Computed values

| Compound | Space group | Theory | Result | experimental value |
|---|---|---|---|---|
| FeIrTa₂O₈ (iron iridium tantalum oxide) | Imm2 | r2SCAN+U | volumetric mass density 9.07 g cm⁻³ | - |
| TaAsO4 | Pca21 | DFT (r2SCAN) | volumetric mass density 5.99 g cm⁻³; atomization energy per atom 5.95 eV atom⁻¹ | - |
| Y₂CoHfO₆ (yttrium cobalt hafnium oxide) | P2₁/c | r2SCAN+U+rVV10 | volumetric mass density 7.02 g cm⁻³; formation energy with respect to competing phases 35 meV per atom | - |
| MoSeS | P-3m1 | r2SCAN+rVV10 | volumetric mass density 5.92 g cm⁻³; formation energy with respect to competing phases 10 meV per atom; atomization energy per atom 4.77 eV atom⁻¹ | - |
| tetragonal BaCN₂ | - | DFT (r2SCAN) | volumetric mass density 4.51 g cm⁻³; formation energy with respect to competing phases -430 meV per atom; atomization energy per atom 5.74 eV atom⁻¹ | BaCN2 (orthorhombic, Pn21a or Pnma): density 3.11 g/cm³ (single crystal, X-ray density, X-ray diffraction) |
| Ti10Cd2PbB16 | P3m1 | DFT (PBEsol) | volumetric mass density 5.97 g cm⁻³; formation energy with respect to competing phases 24 meV per atom; electronic DOS g(EF) 0.24 per eV per atom | - |
| Tl₂ThTe₃ (thallium thorium telluride) | C2/m | DFT (r2SCAN) | volumetric mass density 7.45 g cm⁻³; formation energy with respect to competing phases -38 meV per atom; atomization energy per atom 3.79 eV atom⁻¹ | - |
| Nb₂Hf₅C₆O₂ | R-3m | DFT (r2SCAN) | volumetric mass density 10.82 g cm⁻³; formation energy with respect to competing phases 73 meV per atom; atomization energy per atom 7.85 eV atom⁻¹; electronic DOS g(EF) 0.19 per eV per atom | - |
| Ba4Lu2ScHO7I2 | I4mm | DFT (r2SCAN) | volumetric mass density 6.27 g cm⁻³; formation energy with respect to competing phases 54 meV per atom; atomization energy per atom 5.65 eV atom⁻¹ | - |
| La₇Ca₁₆Sb₈AsO₄₈ | P1 | r2SCANh | volumetric mass density 5.14 g cm⁻³; formation energy with respect to competing phases 76 meV per atom | - |
| intermetallic NbRh₃Ga₂ | P4/mmm | DFT (r2SCAN) | volumetric mass density 10.54 g cm⁻³; formation energy with respect to competing phases 13 meV per atom; atomization energy per atom 5.43 eV atom⁻¹; electronic DOS g(EF) 0.32 per eV per atom | - |
| Ba₃CrO₅ (barium chromium oxide) | I4/mcm | r2SCAN+U | volumetric mass density 5.81 g cm⁻³; formation energy with respect to competing phases -9 meV per atom | - |
| TiFeB₆ (titanium iron boride) | Pmn2₁ | DFT (r2SCAN) | volumetric mass density 4.55 g cm⁻³; formation energy with respect to competing phases 46 meV per atom; atomization energy per atom 6.25 eV atom⁻¹; electronic DOS g(EF) 0.12 per eV per atom | - |
| BaLa₂Mn₂O₇ (barium lanthanum manganese oxide) | I4/mmm | DFT (r2SCAN) | volumetric mass density 6.62 g cm⁻³; formation energy with respect to competing phases 2 meV per atom; atomization energy per atom 6.03 eV atom⁻¹; electronic DOS g(EF) 0.08 per eV per atom | - |
| NiB (nickel boride) | P6₃/mmc | DFT (PBEsol) | volumetric mass density 7.09 g cm⁻³; formation energy with respect to competing phases 282 meV per atom; electronic DOS g(EF) 0.41 per eV per atom | NiB (CrB type, Cmcm): density 7.13 g/cm³ |
| La4Be63Si4 | P-6 | DFT (r2SCAN) | volumetric mass density 2.86 g cm⁻³; formation energy with respect to competing phases 67 meV per atom; atomization energy per atom 3.91 eV atom⁻¹; electronic DOS g(EF) 0.16 per eV per atom | - |
| intermetallic Mo₂NiPt | Pmma | DFT (r2SCAN) | volumetric mass density 13.15 g cm⁻³; formation energy with respect to competing phases 48 meV per atom; atomization energy per atom 5.52 eV atom⁻¹; electronic DOS g(EF) 0.80 per eV per atom | - |
| intermetallic Ti₅Ga₄ | P6₃/mcm | DFT (r2SCAN) | volumetric mass density 5.98 g cm⁻³; formation energy with respect to competing phases 18 meV per atom; atomization energy per atom 4.36 eV atom⁻¹; electronic DOS g(EF) 0.84 per eV per atom | - |
| LaAl₃C₃ (lanthanum aluminum carbide) | R3m | DFT (r2SCAN) | volumetric mass density 4.47 g cm⁻³; formation energy with respect to competing phases 60 meV per atom; atomization energy per atom 5.61 eV atom⁻¹ | - |
| MgZrBr₃ (magnesium zirconium bromide) | C2/m | DFT (r2SCAN) | volumetric mass density 4.07 g cm⁻³; formation energy with respect to competing phases 226 meV per atom; atomization energy per atom 3.55 eV atom⁻¹ | - |
| Te2SO7 | Pmn21 | r2SCAN+D4 | volumetric mass density 4.61 g cm⁻³; formation energy with respect to competing phases -47 meV per atom | density 4.61 g/cm³ (calculated from X-ray cell) |
| La2FePd6 | Fm-3m | DFT (r2SCAN) | volumetric mass density 9.43 g cm⁻³; formation energy with respect to competing phases 81 meV per atom; atomization energy per atom 4.77 eV atom⁻¹; electronic DOS g(EF) 0.30 per eV per atom | - |
| IrOsSiP₇ | Pc | DFT (r2SCAN) | volumetric mass density 6.62 g cm⁻³; formation energy with respect to competing phases 49 meV per atom; atomization energy per atom 4.87 eV atom⁻¹ | - |
| WSi3 | Cmcm | DFT (r2SCAN) | volumetric mass density 7.87 g cm⁻³; formation energy with respect to competing phases 301 meV per atom; atomization energy per atom 5.43 eV atom⁻¹; electronic DOS g(EF) 0.32 per eV per atom | - |